{"compound": "orthorhombic RbTaO3 (rubidium tantalum oxide)", "space_group": "Amm2, no. 38", "system": "on the lattice of KTaO3", "method": "GGA-PBE", "avg. NN distance at the Rb site (12 neighbors) [Å]": 2.851}